DFT results

Q: What does r²SCAN give for an O atom (bonded to 1 In, 2 Ga and 1 Zn; 2.63 Å from the defect) at interstitial H (charge -1; as a hydroxyl; nearest metals Ga at 2.4 Å, Ga at 2.4 Å, In at 2.6 Å, In at 2.7 Å and In at 2.9 Å) in amorphous InGaZnO4 (cooled at 3 K/ps) (remark: not checked against measurements; a learned potential made the glass; metals trap two of the electrons, and in HSE06 such forms are almost never as stable as charge +1; without the cell's charged background, about 0.2 eV higher per unit of positive charge; with the core hole its sign may differ)?
A: The O 1s binding energy shift without final-state effects, relative to the O average in the defect-free film is -0.15 eV and the defect-induced initial-state shift in the O 1s binding energy of the same atom is -0.13 eV.

Task: estimate the harmonic transition-state theory on r2SCAN+rVV10//rev-vdW-DF2 result for the reaction RuH2(PF3)3* → RuH2(PF3)2* + PF3* on Al-terminated RuAl(100) (remark: the same calculation in rev-vdW-DF2 missed its lab check on barriers).
Answer: base-10 logarithm of the forward reaction rate constant in s⁻¹ at 200 °C 8.5, base-10 logarithm of the forward reaction rate constant in s⁻¹ at 300 °C 9.3 and base-10 logarithm of the forward reaction rate constant in s⁻¹ at 400 °C 9.9

Task: estimate the scalar-relativistic ωB97M-V result for an isolated Mg⁰–Sb⁰ atom pair (lowest state found, impact parameter b = 0, vs. Ecm) (remark: not checked against measurements; the basis may hold a barely bound electron too tightly).
Answer: apsis of the collision at 3000 eV 0.3549 Å

Task: estimate the r2SCAN (VASP) result for helium interstitial at an intrinsic-type stacking fault with (111) fault plane in As1 Ga1 [F-43m] (0 charge state, referenced to its preferred site in the bulk) (remark: not checked against measurements).
Answer: E_site (1.8 Å from the fault midplane toward the anion face, neighbors: 3 Ga + 3 As) -0.189 eV, relative defect energy ΔE at a site neighbouring 4 Ga, 4.5 Å from the fault mid-plane on the cation-face side 0.006 eV, relative defect energy ΔE at a site neighbouring 4 Ga, 11.1 Å from the fault mid-plane on the cation-face side 0.001 eV, E_site (11.1 Å from the fault midplane toward the anion face, neighbors: 4 As) 0.184 eV and relative defect energy ΔE at a site neighbouring 4 As, 11.9 Å from the fault mid-plane on the cation-face side 0.183 eV

Task: estimate the r2SCAN+rVV10 result for the reaction O-H* + Ru(PhEt)(Et-chd) → O-Ru(Et-chd)(PhEt·H)* (Ru(PhEt)(Et-chd) = (1-ethyl-1,4-cyclohexadiene)(ethylbenzene)ruthenium) on native copper oxide modeled as Cu2O(100) with 5.6 bridging OH nm⁻² (in-plane cell area 1.43 nm²) (remark: not checked against measurements).
Answer: reaction energy to the adsorbed products, relative to the separated reactants -0.32 eV

Task: estimate the scalar-relativistic r2SCAN result for an isolated Kr⁰–Hg⁰ atom pair (lowest potential curve found, separated-atom asymptote set to zero) (remark: not checked against measurements).
Answer: interaction energy at a separation of 2.4 Å 1.710 eV, interaction energy at a separation of 2.6 Å 0.906 eV, interaction energy at a separation of 2.8 Å 0.466 eV, interaction energy at a separation of 3 Å 0.226 eV, interaction energy at a separation of 3.25 Å 0.078 eV and interaction energy at a separation of 3.5 Å 0.016 eV

Q: What does r2SCAN+rVV10 give for the reaction P-O + HF → P-F + H-O of one molecule with one P-O bond in PSG with a 1:8 P:Si atomic ratio (modeled as Si32P4O74) (attack on P in one PO4 unit, breaking a representative 1.57 Å bond to the O that bridges 1 P and 1 Si at 132°) (remark: the glass is a bond-switching model; other bonds change too; the highest of 2 saddles; the H passes by way of another atom; a higher saddle may lie on the way)?
A: The zero-point energy correction to the transition-state energy relative to the free gas and the empty glass is 0.02 eV.

Task: estimate the HSE06 on r2SCAN+rVV10 geometries result for anatase TiO2:Ge (1 Ge_Ti per 8 f.u.) (space group P-42m, zero stress) (remark: not checked against measurements).
Answer: calculated E_gap 3.62 eV

Task: estimate the rev-vdW-DF2//r2SCAN+rVV10 result for the removal of one surface atom as SiHF(g) on Si(110), with one H on each top Si atom, after adsorbing 0.8 HF per nm² (1.25 nm² cell) (remark: not checked against measurements; a rebuilt layer, which a real surface needn't reach; an upper bound).
Answer: energy required for removal at the least strongly held site found, any ligands being taken from the surface 3.99 eV

Q: What does RPBE on rescaled rev-vdW-DF2 geometries give for Br in place of one Mo atom in the top plane of the Mo(111) surface (Br relaxes off the site) (remark: the same calculation in rev-vdW-DF2 missed its lab check on pure metals; metastable, as the impurity lies lower away from the site)?
A: The reaction energy for substituting Br for Mo, consuming HBr(g) and yielding ½ H2(g) and Mo(s) is -1.06 eV and the segregation energy relative to the equivalent site 5.2 Å below the surface (negative if this site is favored) is -5.56 eV.

Q: What does HSE06 ΔSCF on r2SCAN+rVV10 geometries give for a surface O atom (bonded to 3 Hf; 1.0 Å below the surface's top heavy atom; one of 6 alike) of bare m-HfO2(-111) surface (remark: its lab check passed, but had no case like this)?
A: The EB(O 1s) (E_vac = 0, calibrated to one experimental line) is 535.03 eV and the O 1s core-level shift with respect to the substrate line is -0.45 eV.

Task: estimate the transition-state theory on optB88-vdW//r2SCAN+rVV10 result for the reaction N-[C3H7Cl2Si]* + MoCl5 → N-MoCl4* + [C3H7Cl2Si]Cl at a full inhibitor layer of trichloro(propyl)silane (bound by Si(nPr)Cl3 + H* → SiC3H7Cl2* + HCl; 2.6 per nm²) on a-Si3N4 surface bearing 4.3 NH2 groups and 4.3 NH groups per nm² (10 Pa gas pressure, 1.16 nm² cell) (remark: not checked against measurements; from a constrained structure, not a true saddle; its edge-sharing tetrahedra may be unusually reactive; one patch of a glass that a learned potential made; the final products' energy is unknown; the slab has a lower form; with estimated vibrations).
Answer: log10(r_net / s⁻¹) per site at 250 °C, competing reactions neglected -30.8, log10(r_net / s⁻¹) per site at 400 °C, competing reactions neglected -24.4 and log10(r_net / s⁻¹) per site at 550 °C, competing reactions neglected -20.3

Q: What does r2SCAN ΔSCF on r2SCAN+rVV10 geometries give for a C atom (in CH3; bonded to 3 H, and to Al of the surface) of reacted AlMe2Cl (split into CH3AlCl (on Al and N) and CH3 (on Al)) on bare AlN(10-10) (coverage 1.08 per nm²) (remark: its lab check passed, but had no case like this; other products may be lower)?
A: The EB(C 1s) (adsorbate-free surface E_vac = 0, calibrated to one experimental line) is 287.48 eV.

Q: What does rev-vdW-DF2 give for the reaction CCHNC* → CHC* + CN* on Ni(111)?
A: The C-N separation at the saddle point for the dissociating bond is 2.03 Å, the modulus of the imaginary harmonic frequency of the transition structure on a rigid slab is 417 cm-1, the net Bader charge of the adsorbate at the transition state is -1.01 e and the ΔE_ZPE‡ for the forward reaction is -0.10 eV.

Task: estimate the HSE06 on r2SCAN geometries result for an O atom (bonded to 2 In and 1 Ga; to 3 In and 1 Ga without the defect; 2.46 Å from the defect) at an O vacancy (charge +2; the missing O was bonded to 4 In; nearest metals In at 2.3 Å, In at 2.3 Å, In at 2.6 Å, In at 2.6 Å and In at 3.3 Å) in a-InGaZnO (In:Ga:Zn = 4:2:3) (remark: such values missed their lab check; a learned potential made the glass; the sign means little, as η is near 1).
Answer: ¹⁷O QCC (C_Q) 4.41 MHz

Task: estimate the RPBE ΔSCF on r2SCAN+rVV10 geometries result for a Si atom (bonded to O and 3 C) of intact adsorbed SiMe3(OMe) on clean Ir(111) (coverage = 0.98/nm2) (remark: not checked against measurements).
Answer: core-level Si 2p3/2 binding-energy shift (relative to Si bonded to O and 3 C in gaseous SiMe3(OMe), after adding the adsorbate-free surface's work function) -0.08 eV

Q: What does r²SCAN give for a C atom occupying an O lattice site (CO) in bixbyite In2O3 (q = -1, spin S = 1/2)?
A: The off-centre shift of carbon relative to the lattice site is 0.13 Å.

Q: What does r2SCAN on r2SCAN+rVV10 geometries give for an O atom (bonded to C and Hf, and to Ru of the surface; one of 2 alike) of intact adsorbed Hf(OMe)4 on Ru(0001) with one hcp-bound O atom per four top-layer Ru atoms (2×2 periodicity) (coverage = 0.99/nm2)?
A: The ground-state partial charge on O from Bader analysis is -1.17 e, the QTAIM charge of O in the presence of the core hole, including the hole's charge is -0.73 e and the adsorbate Bader electron gain in the core-hole state (overstates charge transfer) is 0.45.

Q: What does LC-ωPBE-D3(BJ)/SMD//B3LYP-D4 give for the aqueous cleavage of the Si-C bond of Si(OSiH3)3-CH3 (a cluster model of a low-k organosilicate) by water (helped by ethylenediamine) (3 further explicit waters, etchant at 1 mol/L, associative path) (remark: this method missed its lab check)?
A: The free energy of the pre-reaction complex with respect to the isolated reactants at 25 °C is 28.2 kJ mol⁻¹, the ΔG_TS1 referenced to the separate reactants (Si–O bond making and H transfer, T = 25 °C) is 73.3 kJ mol⁻¹, the free energy ΔG of the reaction intermediate referenced to infinitely separated reactants (adduct, 25 °C) is 49.0 kJ mol⁻¹, the ΔG_TS2 relative to the free reactants (Si-C breaking with H transfer, T = 25 °C) is 160.5 kJ mol⁻¹ and the Gibbs free energy of the product complex relative to the separated reactants at 25 °C is -74.3 kJ mol⁻¹.

Task: estimate the ωB97M-V//ωB97X-D3(BJ) result for gas-phase negative ion formation via e⁻ + CHF2CHF → CHF2CH + F⁻ (parent molecule: 1,2,2-trifluoroethyl radical) (remark: not checked against measurements).
Answer: Eth (thermochemical, 0 K) 1.89 eV

Task: estimate the r²SCAN result for the jump of one matrix silicon atom into an adjacent vacant silicon site in Pt1 Si1 [Pnma] (jump distance 3.61 Å, fractional displacement (0, -1, 0)) (remark: not checked against measurements; the crystal distorts easily, so it may depend on the cell).
Answer: energy barrier Eb 1.31 eV

Task: estimate the r2SCAN+rVV10 result for a vacuum-separated ZrO2 (110) slab containing 6 cation planes and constructed from the tetragonal structure (space group P42/nmc) (hkl in the 3.6 × 3.6 × 5.2 Å cell setting, 1 H2O/26 Å² adsorbed on each face) (remark: not checked against measurements; it may have no barrier to the lower form; sensitive to the arrangement of H; only metastable; the k-mesh can miss a band edge).
Answer: ionization energy of the surface with the higher vacuum level 6.84 eV, ionisation energy I measured to the lower of the slab's two vacuum levels 6.75 eV, depth of the conduction band minimum below the higher of the two surface vacuum levels 2.59 eV, lower-vacuum-level-side electron affinity 2.50 eV and calculated E_gap (counting any surface states) 4.25 eV

Q: What does LAK + Boltzmann transport with a constant relaxation time give for Sc1 Sn2 [I41/amd] (structure optimized with r2SCAN) (remark: the same calculation in r2SCAN missed its lab check on Hall coefficients for a constant mean free path; so anisotropic that a polycrystal's value can lie far from the mean)?
A: The ordinary RH at 295 K (H ∥ a, low-field limit, negative if electron-like) is -1.88 ×10⁻¹⁰ m³/C, the ordinary Hall coefficient R0 in the low-field limit (T = 295 K, H ∥ c, negative for electrons) is -0.666 ×10⁻¹⁰ m³/C and the ordinary Hall coefficient R0 in the weak-field limit at 295 K, averaged over directions (negative for electron-like carriers) is -1.47 ×10⁻¹⁰ m³/C.

Q: What does ωB97X-D3(BJ) give for gaseous CuF(OH)⁻ (singlet, anion of: fluoro(hydroxo)copper)?
A: The Cu–F separation is 1.829 Å, the Cu–O separation is 1.837 Å and the F-Cu-O bond angle is 177 degrees.